Q: What does Tersoff (force field) give for Ge2Si in #119 (+1% biaxial strain in the (110) plane)?
A: The softest optical mode frequency at q = 0 (negative if unstable) is 135.8 cm-1.

Q: What does PW91 give for cubic perovskite SrVO3?
A: The magnetic moment per atom is 0.06 μB/atom.

Q: What does DFT (PBEsol) give for MgZnO2 in P3m1?
A: The energy relative to the P4mm phase is 3.03 meV per atom.

Task: estimate the DFT-LDA result for HfTiO4 in #7.
Answer: theoretical direct band gap 2.391 eV

Q: What does MACE-MPA-0 (machine-learned potential) give for cubic perovskite CdHfO3?
A: The V/N is 13.7 Å^3/atom.

Task: estimate the DFT (r2SCAN) result for TaIrO4 in #14 (at 15 GPa).
Answer: a 4.922 angstrom, lattice parameter b 4.882 angstrom, c 4.898 angstrom, crystal density 12.34 g cm⁻³, average nearest-neighbor distance 1.986 angstrom and shortest Ta nearest-neighbour distance 1.970 angstrom

Q: What does PBE+U give for NaNiVO4 in #63?
A: The magnetic moment per atom is 0.00 μB/atom.

Task: estimate the MS2 result for cubic perovskite SrFeO3 (remark: doubtful: it includes the strain energy of another functional's geometry).
Answer: ΔEf -2.18 eV atom⁻¹

Q: What does PET-OMAD-S (machine-learned potential) give for a sheet of MoW2S6?
A: The average in-plane Young's modulus of the sheet is 125.5 N/m.

Q: What does PBE+D3(BJ) give for InGaSe2 in #160 (-1% biaxial strain in the (0001) plane)?
A: The theoretical direct band gap is 0.572 eV.

Task: estimate the GFN1-xTB (tight binding) result for GeSi5N8 in R-3m (at 12 GPa).
Answer: average electron effective mass 0.38 m_e

Task: estimate the GW (G₀W₀@PBE) result for GeSiO4 in #113.
Answer: theoretical energy band gap 4.99 eV

Task: estimate the DFT (PBEsol) result for ZrTiSi4 in #22 (+1.6% uniaxial strain along [010], other dimensions held).
Answer: density of states N(E) averaged over approximately EF ± 0.2 eV 0.363 states/eV per atom

Q: What does DFT (PBEsol) give for YGaAl2N4 in #111 (+5.4% shear strain between [110] and [001])?
A: The average electron effective mass is 0.24 m_e.

Task: estimate the PBE+D3(BJ) result for TiSnS4 in #156 (remark: doubtful).
Answer: hole effective mass mh* harmonically averaged over directions 0.748 m_e

Q: What does DFT (PBEsol) give for ZrTiPdSi3 in #38?
A: The density of states N(E) averaged over approximately EF ± 0.2 eV is 0.702 states/eV per atom.